Simulation summary

Calculations on a two-dimensional (2D) nanosheet of ThNI with r²SCAN yield a conduction band minimum below the vacuum level of 3.05 eV.